Calculated properties

Formula	Case	Theory	Remark	Reaction energy (from the separated reactants to the adsorbed products) [eV]
Cl/NH-terminated β-Si3N4(0001) (6.0 Cl nm⁻², 6.0 NH nm⁻²)	reaction MoF6 → MoF5(Cl)* + F* (in which the surface's Si-Cl bond parts, with what it took from the surface in brackets), 1.50 nm² surface unit cell	rev-vdW-DF2//r²SCAN+rVV10	not checked against measurements; a product has no bond to the surface, and might desorb	-0.62